[PBE] Si7C4Ge3 (space group R3m): electronic density of states near the Fermi level (within about 0.4 eV) = 0.230 states/eV per atom
[PBE+D3(BJ)] 3R-molybdenum disulphide (space group No. 160), at 2 gigapascals: a = 3.136 angstrom, unit-cell edge length c = 17.51 angstrom, ρ = 5.344 g/cc, ⟨d_NN⟩ = 2.392 angstrom, minimum first-shell distance around S = 2.391 angstrom, maximum distance from S to its first-shell neighbors = 2.393 angstrom [observed: MoS2 (3R, R3m) at ambient pressure: density 5.0098 g/cm³ (single crystal); MoS2 (3R-MoS2 type, R3m) at ambient pressure: a = 3.166 Å]
[PBE] cubic C4HfZr3 (space group No. 221), (110) plane strained biaxially by +2.4%: electronic density of states near the Fermi level (within about 0.2 eV) = 0.144 states/eV per atom
[LDA] Ge2Y2Te5 (space group P-3m1): volume per atom = 29.4 Å³/atom
[LDA] orthorhombic AlN4Sc3 (space group No. 65), +1% uniaxial strain parallel to [001] (remark: without LO-TO splitting): highest Γ-point phonon frequency = 704 cm-1
[MACE-MPA-0 (machine-learned potential)] rhombohedral CdMg2Te4Zn (space group No. 160): K_0 = 37 GPa
[PBE0@PBE] rutile hafnia (space group No. 136): computed energy gap = 6.50 eV [observed: HfO2 (phase not stated): band gap 6.0 eV (gate oxide)]
[rev-vdW-DF2] B2NP (space group P-6m2) (remark: without LO-TO splitting): highest Γ-point phonon frequency = 1340 cm-1
[PBEsol] Ag4LiF5 (space group R-3m): volume per atom = 12.4 Å³/atom
[PBEsol] monoclinic Ge3Ni5 (space group No. 15), -3% biaxial (100) strain at constant perpendicular cell length: ⟨d_NN⟩ = 2.315 angstrom, minimum first-shell distance around Ge = 2.280 angstrom, maximum distance from Ge to its first-shell neighbors = 2.606 angstrom
[r²SCAN] rhombohedral Ag5As (space group No. 155), (0001) plane strained biaxially by +1.6% (remark: doubtful: it includes the strain energy of another functional's geometry): strain energy E_s = -3.184 meV per atom
[PBE] hexagonal B4WZr (space group No. 187), at the lattice parameters of NbWB4: ⟨d_NN⟩ = 1.946 angstrom, ⟨d_NN⟩ (Zr site, 10-fold coordination) = 2.454 angstrom
[PBE] NbTi2Mo3N6 (space group P3m1), at 5 GPa: computed energy gap = 0.00 eV
[MACE-MPA-0 (machine-learned potential)] Sc3Y2N5 (space group C2/m) (remark: without LO-TO splitting): highest Γ-point phonon frequency = 608 cm-1
[PBE] ScIn2AlN4 (space group P4mm), +0.8% uniaxial strain along [110]: effective mass of electrons = 0.13 mₑ
[WC] monoclinic GePSe3 (space group No. 12) (remark: doubtful: it includes the strain energy of another functional's geometry): formation energy from the elements = -0.15 eV per atom